Calculated properties

## bare Ir(111), reaction OH* → O* + H* (ligand's decomposition on a metal; following H2O → OH* + H), 1.02 nm² cell
rev-vdW-DF2//r²SCAN+rVV10 results
remark: not checked against measurements
reaction energy: -0.22 eV

## dissociation step *CNH2 → *NH2 + *C on the (110) facet of IrAl terminated by both Al and Ir
RPBE//rev-vdW-DF2 results
remark: not checked against measurements
reaction energy (each species adsorbed separately): 1.29 eV

## formation of SiCl2OC(CH3)(CHC(CH3)(O))* and Cl* from SiCl3OC(CH3)(CHC(CH3)(O))* on the PtSi(011) surface terminated by Si atoms (axes chosen so that b < a < c)
optB88-vdW//rev-vdW-DF2 results
remark: not checked against measurements; a lower, chelated state may have been missed
reaction energy (each species adsorbed separately): -1.21 eV

## C6* (ring) → C6* (chain) on RuAl(100) (Al-terminated), chain-C6: a chain of bare carbon atoms, ring-C6: a ring of bare carbon atoms
rev-vdW-DF2 results
remark: not checked against measurements
reaction energy (each species adsorbed separately): -1.58 eV

## elementary step *WCl6 + *SiH3 → *WCl5 + *SiH3Cl on the W(110) surface
rev-vdW-DF2 results
remark: this method puts whole depositions too far uphill
reaction energy (each species adsorbed separately): -3.15 eV

## the reaction Ti(CH3CH(CH3)O)2* → Ti(CH3CH(CH3)O)(CH3C(CH3)O)* + H* on Si-terminated C49-TiSi2(021) (axes a < c < b)
rev-vdW-DF2 results
remark: this method puts whole depositions too far uphill; the surface itself rearranges
reaction energy (each species adsorbed separately): -0.28 eV

## *CCO → *C2 + *O over Ru(10-11)
rev-vdW-DF2 results
remark: not checked against measurements
reaction energy (each species adsorbed separately): -0.18 eV

## LaF3 (0001), ligand transfer F* + Hacac → acac* + HF, which hands acac to a top La atom (originally bonded to 9 F), 1.33 nm² cell
HSE06-D3(BJ)//r²SCAN+rVV10 results
remark: not checked against measurements; other bonds change too
reaction energy (from the separated reactants to the adsorbed products, before desorption): -0.55 eV